Simulation summary

At the r2SCAN ΔSCF on r2SCAN+rVV10 geometries level, a surface Co atom (bonded to 6 Si, and to C and Al of the adsorbate; 0.1 Å below the adsorbate-free surface's top heavy atom) beside intact adsorbed AlMe3 on bare CoSi2(111), ending in a Si-Co-Si trilayer (coverage 0.91 per nm²) (remark: its lab check passed, but had no case like this; its calibration, in a metal, may not carry over; at best metastable, as a reacted form is lower) shows a Co 2p3/2 binding energy (referenced to the Fermi level, calibrated to one measured line) of 778.38 eV.
At the RPBE ΔSCF on r2SCAN+rVV10 geometries level, a surface Co atom (bonded to H and 9 Co, and to P of the adsorbate; 0.1 Å above the adsorbate-free surface's top heavy atom; one of 2 alike) beside reacted PH3 (split into PH2 (on Co) and H (on Co)) on adsorbate-free Co (0001) facet (adsorbate coverage of 1.19 per nm²) (remark: its lab check passed, but had no case like this; its calibration, in a metal, may not carry over; other products may be lower; about the mean of a spin-split line) shows a Co 2p3/2 binding energy (referenced to the Fermi level, calibrated to one measured line) of 778.26 eV.